Simulation summary

Formula; System; Method; Wiberg index W_Nb–Cl; Wiberg bond index between niobium and the oxo oxygen; Minimum Nb–OH Wiberg bond order; Largest Nb–hydroxide Wiberg bond order; WBI for the Nb–O_water bond
aqueous-phase [NbOCl(OH)3(H2O)]−; S = 0 state in a distorted octahedral environment; ωB97M-V/SMD//B3LYP-D4 with no outer waters; 0.27; 1.78; 0.76; 0.81; 0.25